compound & space group & theory & calculated lowest direct G₀W₀ quasiparticle gap including SOC [eV] & smallest vertical gap minus band gap by single-shot GW including spin-orbit effects [eV] \\
\hline
Na3(OH)Te & R3m & G₀W₀@r²SCAN (with r²SCAN's spin-orbit coupling added) & 4.19 & 0.00 \\
SiC & P63 & G₀W₀@r²SCAN & 3.74 & 0.09 \\
Cs9PTe3 & Pm-3m & G₀W₀@r²SCAN (with r²SCAN's spin-orbit coupling added) & 1.56 & 0.00 \\
GeSbO3(AsO4) & P-1 & G₀W₀@r²SCAN (with r²SCAN's spin-orbit coupling added) & 5.45 & 0.05 \\
Lu2Sc2O4(OH)2Se & R3m & G₀W₀@r²SCAN (with r²SCAN's spin-orbit coupling added) & 2.89 & 0.00 \\
Ga2Ge2AsTe & R-3m & G₀W₀@r²SCAN (with r²SCAN's spin-orbit coupling added) & 1.10 & 0.40 \\
ordered LiGa0.5Al0.5O2 & P2/m & G₀W₀@r²SCAN (with r²SCAN's spin-orbit coupling added) & 8.19 & 0.11 \\
La2CdAsP3 & P21 & G₀W₀@r²SCAN (with r²SCAN's spin-orbit coupling added) & 0.72 & 0.32 \\
SeO2 & Pna21 & G₀W₀@r²SCAN (with r²SCAN's spin-orbit coupling added) & 4.96 & 0.05 \\
HfGe2O6 & Pbcn & G₀W₀@r²SCAN (with r²SCAN's spin-orbit coupling added) & 5.44 & 0.00 \\
Hf3AsN3 & C2/m & G₀W₀@r²SCAN (with r²SCAN's spin-orbit coupling added) & 1.61 & 0.65 \\
MoTe6O6F30 & P-1 & G₀W₀@r²SCAN (with r²SCAN's spin-orbit coupling added) & 5.38 & 0.00 \\
ordered CaSe0.75S0.25 & Pm-3m & G₀W₀@r²SCAN (with r²SCAN's spin-orbit coupling added) & 3.97 & 0.00 \\
CdAl4O7 & C2/c & G₀W₀@r²SCAN (with r²SCAN's spin-orbit coupling added) & 6.15 & 0.02 \\
KAlTe2 & I-42d & G₀W₀@r²SCAN (with r²SCAN's spin-orbit coupling added) & 3.44 & 0.00 \\
CdAu2O4 & I41/a & G₀W₀@r²SCAN (with r²SCAN's spin-orbit coupling added) & 2.89 & 0.00 \\
Sb2TeSe2 & R-3m & G₀W₀@r²SCAN (with r²SCAN's spin-orbit coupling added) & 0.45 & 0.00 \\
Ba3MgCdSb2Te2 & R3m & G₀W₀@r²SCAN (with r²SCAN's spin-orbit coupling added) & 1.31 & 0.00 \\
Pd2ThS4 & I41/a & G₀W₀@r²SCAN (with r²SCAN's spin-orbit coupling added) & 1.55 & 0.03 \\
BaSr2AgCdS3F3 & P-4m2 & G₀W₀@r²SCAN (with r²SCAN's spin-orbit coupling added) & 2.86 & 0.00 \\
SnGe2As3 & C2/m & G₀W₀@r²SCAN (with r²SCAN's spin-orbit coupling added) & 0.82 & 0.00 \\
Na2CN2 & C2/m & G₀W₀@r²SCAN & 6.28 & 0.21 \\
BiIn2O3F3 & P21/c & G₀W₀@r²SCAN (with r²SCAN's spin-orbit coupling added) & 4.14 & 0.05 \\
CsLiO & R-3m & G₀W₀@r²SCAN (with r²SCAN's spin-orbit coupling added) & 3.44 & 0.06 \\
Sc2SeS2 & Immm & G₀W₀@r²SCAN (with r²SCAN's spin-orbit coupling added) & 3.03 & 0.49 \\
NaBC & P-6m2 & G₀W₀@r²SCAN & 1.98 & 0.83 \\
HfGeO4 & I41/amd & G₀W₀@r²SCAN (with r²SCAN's spin-orbit coupling added) & 6.89 & 0.00 \\
CsTlBr4 & P21/c & G₀W₀@r²SCAN (with r²SCAN's spin-orbit coupling added) & 3.77 & 0.00 \\
Sr4Cd2As2Se3 & P-3m1 & G₀W₀@r²SCAN (with r²SCAN's spin-orbit coupling added) & 1.73 & 0.02 \\
Lu2MgO4 & Fd-3m & G₀W₀@r²SCAN (with r²SCAN's spin-orbit coupling added) & 5.96 & 0.00 \\
CdZnGaAlSbAsS2 & P21 & G₀W₀@r²SCAN (with r²SCAN's spin-orbit coupling added) & 2.17 & 0.00 \\
Lu2Be2SiO7 & P-421m & G₀W₀@r²SCAN (with r²SCAN's spin-orbit coupling added) & 7.75 & 0.10 \\